Calculated properties

Task: estimate the r2SCAN+U result for AcMnTeO₆ in Cc, monoclinic.
Answer: n(Mn 3d) per atom summed over filled states 4.9, centroid of the occupied Mn 3d PDOS (E_VBM = 0) -3.87 eV, n(Ac 6d) per atom summed over filled states 0.9, centroid of the occupied Ac 6d PDOS (E_VBM = 0) -4.14 eV, n(Ac 5f) per atom summed over filled states 0.4 and centroid of the occupied Ac 5f PDOS (E_VBM = 0) -3.48 eV

Q: What does r2SCAN meta-GGA give for NaPt₃O₄ in Pm3̄n, cubic?
A: The n(Pt 5d) per atom summed over filled states is 8.2, the band center ε_5d − EF of occupied Pt states is -3.48 eV, the n(O 2p) per atom summed over filled states is 5.0 and the band center ε_2p − EF of occupied O states is -5.29 eV.

Q: What does r2SCAN meta-GGA give for BaSrBiSbO₆ in P1̄, triclinic?
A: The n(Sb 5s) per atom summed over filled states is 0.7, the centroid of the occupied Sb 5s PDOS (E_VBM = 0) is -8.37 eV, the n(Sb 5p) per atom summed over filled states is 1.1, the centroid of the occupied Sb 5p PDOS (E_VBM = 0) is -5.02 eV, the n(O 2p) per atom summed over filled states is 5.2 and the centroid of the occupied O 2p PDOS (E_VBM = 0) is -2.75 eV.

Q: What does r2SCAN+U give for MgMn₂Si₄O₁₂ in C2, monoclinic?
A: The n(Mn 3d) per atom summed over filled states is 4.9, the centroid of the occupied Mn 3d PDOS (E_VBM = 0) is -3.65 eV, the n(Si 3p) per atom summed over filled states is 0.9, the centroid of the occupied Si 3p PDOS (E_VBM = 0) is -5.62 eV, the n(O 2p) per atom summed over filled states is 5.2 and the centroid of the occupied O 2p PDOS (E_VBM = 0) is -3.86 eV.

Q: What does r2SCAN meta-GGA give for Er₂Mo₂C₃ in C2/m, monoclinic?
A: The n(Er 5d) per atom summed over filled states is 2.0, the n(Mo 4d) per atom summed over filled states is 5.0, the band center ε_4d − EF of occupied Mo states is -3.37 eV, the n(C 2p) per atom summed over filled states is 3.2 and the band center ε_2p − EF of occupied C states is -3.71 eV.

Task: estimate the r2SCAN+rVV10 result for C₂H₄Cl₂ in Pnma, orthorhombic.
Answer: n(C 2p) per atom summed over filled states 3.2, n(H 1s) per atom summed over filled states 0.7, centroid of the occupied H 1s PDOS (E_VBM = 0) -4.02 eV, n(Cl 3p) per atom summed over filled states 5.2 and centroid of the occupied Cl 3p PDOS (E_VBM = 0) -1.52 eV

Task: estimate the r2SCAN meta-GGA result for Pb₄Y₃BiO₁₄ in R3̄m, rhombohedral.
Answer: n(Pb 6s) per atom summed over filled states 0.9, centroid of the occupied Pb 6s PDOS (E_VBM = 0) -7.06 eV, n(Pb 6p) per atom summed over filled states 0.9, centroid of the occupied Pb 6p PDOS (E_VBM = 0) -3.53 eV, n(Y 4d) per atom summed over filled states 1.1 and centroid of the occupied Y 4d PDOS (E_VBM = 0) -2.51 eV

Task: estimate the r2SCAN meta-GGA result for TiIrZn in P-3m1.
Answer: n(Ti 3d) per atom summed over filled states 3.0, band center ε_3d − EF of occupied Ti states -2.89 eV, n(Ir 5d) per atom summed over filled states 8.1, band center ε_5d − EF of occupied Ir states -3.66 eV, n(Zn 3d) per atom summed over filled states 10 and band center ε_3d − EF of occupied Zn states -7.84 eV